Simulation summary

W$_{3}$MoSi$_{8}$ (space group Pmmm), neutral missing W atom (site 1 of 2), 24-atom cell; r²SCAN; density of states within about 0.4 eV of the Fermi level: 0.135 states/eV per atom
HfZr$_{4}$CN$_{4}$ (space group R3m), P incorporated on the N sublattice (site 4 of 4), 25% P; WC; density of states within about 0.4 eV of the Fermi level: 0.323 states/eV per atom
Bi$_{2}$SnMg (space group R3m, #160), neutral Mg antisite on the Sn site (Mg$_{Sn}$), periodic cell with 28 atoms; PBE+D3(BJ) (remark: doubtful); density of states within about 0.4 eV of the Fermi level: 0.342 states/eV per atom
MnFe$_{2}$Co$_{2}$Ni$_{7}$ (space group Pmmm); GGA-PBEsol; density of states within about 0.4 eV of the Fermi level: 0.882 states/eV per atom; spin polarisation near the Fermi level: -39.63 %; largest spin moment on one atom: 3.087 μB
manganese diboride (space group P6/mmm), Ti incorporated on the Mn sublattice, 1 in 8; GGA-PBEsol; density of states within about 0.4 eV of the Fermi level: 0.335 states/eV per atom; spin polarisation near the Fermi level: -10.78 %; net spin moment of the cell: 2.674 μB; largest spin moment on one atom: 2.110 μB
NaScHgCd (space group P4mm); GGA-PBE; density of states within about 0.4 eV of the Fermi level: 0.705 states/eV per atom
Ag11CuSn4 (space group Fmm2); optB86b-vdW; density of states within about 0.4 eV of the Fermi level: 0.278 states/eV per atom
TaWSi$_{4}$ (space group Cmmm), neutral missing Si atom (next to 5 Si, 3 Ta and 2 W), 36-atom cell; r2SCAN+SOC; density of states within about 0.4 eV of the Fermi level: 0.312 states/eV per atom
Y$_{3}$Ti$_{3}$Al$_{2}$C$_{2}$ (space group Cmm2), Zn incorporated on the Al sublattice (12-fold site), 1 in 6; GGA-PBE; density of states within about 0.4 eV of the Fermi level: 0.664 states/eV per atom
ZrVTe$_{3}$S$_{5}$ (space group P1); GGA-PBEsol; density of states within about 0.4 eV of the Fermi level: 0.356 states/eV per atom
Pb$_{2}$GeSi (space group Pmm2); DFT-LDA; density of states within about 0.4 eV of the Fermi level: 0.362 states/eV per atom
TiW$_{2}$NbSi$_{4}$ (space group Pmm2); r²SCAN; density of states within about 0.4 eV of the Fermi level: 0.442 states/eV per atom
Nb$_{2}$W$_{2}$S$_{3}$Se$_{4}$Te (space group Cm); r2SCAN+rVV10; density of states within about 0.4 eV of the Fermi level: 0.429 states/eV per atom
SnGe (space group F$\bar{4}$3m), B incorporated on the Sn sublattice, 1 in 16; GGA-PBE (remark: doubtful); density of states within about 0.4 eV of the Fermi level: 0.119 states/eV per atom
Ge$_{4}$Si$_{3}$C (space group R3m); GFN1-xTB (tight binding); density of states within about 0.4 eV of the Fermi level: 0.106 states/eV per atom
VZn$_{3}$ (space group Pm$\bar{3}$m), In incorporated on the Zn sublattice, 1 in 24; DFT-LDA; density of states within about 0.4 eV of the Fermi level: 0.452 states/eV per atom